Calculated properties

We ran DFT (r2SCAN) on Ag2 Ba3 Mg4 [C2/m, #12] and found that its formation energy per atom is -0.09 eV atom⁻¹.
When Y4SnC2Bi [P-6m2] is calculated with DFT (r2SCAN), the formation energy per atom is -0.70 eV atom⁻¹.
When Al1 Au2 Cu6 [C2/m, #12] is calculated with DFT (r2SCAN), the formation energy per atom is -0.05 eV atom⁻¹.
When Na3(CO3)Cl [R-3c] is calculated with DFT (r2SCAN), the formation energy per atom is -1.92 eV atom⁻¹.
When Ce1 Na2 Se4 Tb1 [P2/m, #10] is calculated with r2SCAN+rVV10, the formation energy per atom is -1.97 eV atom⁻¹.
We ran DFT (r2SCAN) on Mg1 Rh2 Sb1 [P4/mmm, #123] and found that its formation energy per atom is -0.55 eV atom⁻¹.
We ran DFT (r2SCAN) on H6 Li3 Rh1 [Pnma, #62] and found that its formation energy per atom is -0.47 eV atom⁻¹.
We ran r2SCAN+rVV10 on Cr1 Hf1 Se4 [C2/m, #12] and found that its formation energy per atom is -1.05 eV atom⁻¹.